r2SCAN predicts that CaF6Sn (Fm-3m, no. 225) has a shear modulus G of 25 GPa and a Young's modulus of 66 GPa. r2SCAN gives HfMoNb2 (Immm, no. 71) a shear modulus G of 56 GPa and a Young's modulus of 152 GPa. r2SCAN gives AlB2-type B2Y a shear modulus G of 158 GPa and a Young's modulus of 360 GPa. r2SCAN predicts that FeMnSi2 (P2_1, no. 4) has a shear modulus G of 119 GPa and a Young's modulus of 295 GPa. r2SCAN predicts that Al4DyFe (Pmma, no. 51) has a shear modulus G of 69 GPa and a Young's modulus of 167 GPa. r2SCAN+rVV10 predicts that Mg5S4Se (I4/mmm, no. 139) has a shear modulus G of 56 GPa and a Young's modulus of 136 GPa. r2SCAN gives Zr5Au3 (P4/mmm) a shear modulus G of 39 GPa and a Young's modulus of 106 GPa. r2SCAN predicts that Cu2PbSSe2 (Cmc2_1, no. 36) has a shear modulus G of 10 GPa and a Young's modulus of 28.5 GPa. r2SCAN gives F6Rb2V (I4/mmm, no. 139) a shear modulus G of 8 GPa and a Young's modulus of 22 GPa. r2SCAN predicts that CuHf3Si3 (C2/m, no. 12) has a shear modulus G of 101 GPa and a Young's modulus of 252 GPa. r2SCAN gives C5Hf4Ti (I4/m, no. 87) a shear modulus G of 190 GPa and a Young's modulus of 453 GPa. r2SCAN+rVV10 gives benitoite-type BaO9Si4 a shear modulus G of 82 GPa and a Young's modulus of 208 GPa. r2SCAN gives PtSnTe (P2_13, no. 198) a shear modulus G of 61 GPa and a Young's modulus of 153 GPa. r2SCAN+rVV10 gives Li2RbSb (Pmmn, no. 59) a shear modulus G of 12 GPa and a Young's modulus of 30 GPa. r2SCAN+D4 predicts that C2H6S2 (P2_1/c, no. 14) has a shear modulus G of 4 GPa and a Young's modulus of 9 GPa. r2SCAN+rVV10 predicts that BiNa2Tl (Pmmn, no. 59) has a shear modulus G of 18 GPa and a Young's modulus of 44 GPa.